Computed values

According to MACE-MPA-0 (machine-learned potential), Mo3CAs (space group #63) ((001) plane strained biaxially by +1%) has a volume per atom of 13 Å3/atom. According to GGA-PBEsol, SiGe3 (space group #160) has a volume per atom of 22 Å3/atom. At the GGA-PBEsol level, InAl7N2P6 (space group #25) (uniaxial [010] strain of -2.4%) shows a volume per atom of 18 Å3/atom. At the PET-OMat-S (machine-learned potential) level, Gd2NiZn3 (space group Pmm2) (+0.75% uniaxial strain along [010]) shows a volume per atom of 20 Å3/atom.